## monoclinic Cd₂RbCs₃Ge₂ (space group Pm)
r2SCAN shifted to the HSE06 gap results
589 nm refractive index for polarization 32° off the c-axis: 2.88
principal refractive index at 589 nm (50° from a): 3.49
refractive index for 589 nm light polarised parallel to the b-axis: 3.83

## tetragonal MoTmBa₂O₆ (space group I4/mmm)
r2SCAN+U shifted to the HSE06 gap results
refractive index at 589 nm (E ⊥ c): 2.26
n (E ∥ c, λ = 589 nm): 2.32

## C5H9LiO2 (space group P21/c)
r2SCAN+rVV10 shifted to the HSE06 gap results
principal refractive index at 589 nm (43° from a): 1.51
589 nm refractive index for polarization 36° off the c-axis: 1.55
refractive index for 589 nm light polarised parallel to the b-axis: 1.58

## orthorhombic lead(II) zirconate (space group Pba2)
r2SCAN shifted to the HSE06 gap results
a-axis refractive index at 589 nm: 2.36
refractive index for 589 nm light polarised parallel to the b-axis: 2.38
n (E ∥ c, λ = 589 nm): 2.36
measured: PbZrO3 (Pbam): refractive index = 2.2 (at 589 nm, greatest principal value)